Calculated properties

Task: estimate the HSE06 at r2SCAN's lattice result for the H interstitial adjacent to a missing Si atom in zincblende Si0.5Ge0.5 (an ordered alloy, charge +1, C3v symmetry, local vibrational mode: the 2nd highest of 2, a bend or wag of H across its bond to Ge, 2-fold degenerate) (remark: the cell may be too small).
Answer: harmonic frequency calculated in the 64-atom host supercell with one k-point 561 cm⁻¹

Task: estimate the r2SCAN result for interstitial B in alpha-quartz SiO2 (P3221) (charge -1, C1 symmetry, local vibrational mode: the 2nd highest of 2, an asymmetric Si-B-Si stretch, in a phonon gap) (remark: its lab check passed, but had no case like this).
Answer: ω_harm 928 cm⁻¹ and harmonic vibrational frequency with the defect's ¹¹B replaced by ¹⁰B 959 cm⁻¹

Q: What does PBEsol give for substitutional Ta on the Mo site adjacent to substitutional O on the S site in 2H-MoS2 (2H polytype, at the measured lattice, charge -1, Cs symmetry, local vibrational mode: the 3rd highest of 3) (remark: may lie within the host's longitudinal optical band)?
A: The ω_harm is 481 cm⁻¹.

Task: estimate the r2SCAN+rVV10 result for a gain peak (mostly the antisymmetric C-H stretch of CH3 bonded to Si) in the infrared difference spectrum (after less before, reacting groups only, field normal to the surface, 20 cm-1 line width) of the step O-H* + SiMe3(NMe2) → O-SiMe3* + HNMe2 on (0001)-oriented α-Al2O3 with a hydroxylated surface (15.3 bridging OH sites/nm²) (computational cell 1.4 nm² in area) (remark: such values missed their lab check in r2SCAN+rVV10; the product may have lower forms).
Answer: harmonic vibrational wavenumber ν̃ 3079 cm⁻¹

Task: estimate the r2SCAN+rVV10 result for a gain peak (mostly the umbrella of CH3 bonded to Si) in the infrared difference spectrum (after less before, reacting groups only, field normal to the surface, 20 cm-1 line width) of the step SiMe3(NMe2) → SiMe3* + NMe2* on bare m-HfO2(-111) (computational cell 1.3 nm² in area) (remark: such values missed their lab check in r2SCAN+rVV10; the product may have lower forms).
Answer: harmonic vibrational wavenumber ν̃ 1269 cm⁻¹

Task: estimate the rev-vdW-DF2 result for the band of the twist of SiH2 bonded to two Si (mixed with the wag of SiH2 bonded to two Si; one mode per cell) at the reacting site after the step Si2H6(g) → Si2H5* + H* (at the two atoms of one dimer (bare Si and bare Si)) on clean, 2×1-reconstructed (001) face of silicon (computational cell 2.4 nm² in area) (remark: the product may have lower forms).
Answer: harmonic vibrational wavenumber ν̃ 632 cm⁻¹

Task: estimate the rev-vdW-DF2 result for the band of the bend of GeH bonded to three Ge (6 modes per cell) at the reacting site after the step H2S(g) → SH* + H* (at two bonded surface atoms (bare Ge and bare Ge)) on otherwise H-covered Ge(110) (1.4 nm² cell) (remark: the product may have lower forms).
Answer: intensity-weighted mean harmonic frequency 531 cm⁻¹

Task: estimate the r2SCAN+rVV10 result for a loss peak (mostly the antisymmetric N-H stretch of weakly hydrogen-bonded NH2 bonded to Si) in the infrared difference spectrum (after less before, reacting groups only, field normal to the surface, 20 cm-1 line width) of the step N-H* + HfCp(NMe2)3 → N-Hf(C5H5)(NMe2)2* + HNMe2 on β-Si3N4(0001) (NH2: 6.0 nm⁻², NH: 6.0 nm⁻²) (computational cell 1.5 nm² in area) (remark: such values missed their lab check in r2SCAN+rVV10; the product may have lower forms).
Answer: harmonic vibrational wavenumber ν̃ 3604 cm⁻¹

Q: What does PBEsol at r2SCAN's lattice give for substitutional Mg on the Si site in 4H-SiC (4H polytype, charge -2, C3v symmetry, local vibrational mode: the 2nd highest of 4, mostly of atoms other than the defect's Mg, 2-fold degenerate, in a phonon gap) (remark: its lab check passed, but had no case like this)?
A: The ω_harm is 692 cm⁻¹.

Task: estimate the r2SCAN result for a vacancy of Al next to interstitial H in wurtzite AlN (P63mc) (charge -2, Cs symmetry, local vibrational mode: the highest of 3, mainly a stretch of N-H).
Answer: ω_harm 3226 cm⁻¹, harmonic frequency with the defect's H replaced by D 2356 cm⁻¹ and mode wavenumber in the harmonic approximation (one N 1.03 Å from the defect's H labelled as ¹⁵N rather than ¹⁴N) 3219 cm⁻¹

Q: What does HSE06 at r2SCAN's lattice give for the H interstitial in diamond (C) (charge 0, D3d symmetry, local vibrational mode: the only one) (remark: rough, as the stretch pulls hard on its neighbours)?
A: The ω_harm is 2660 cm⁻¹.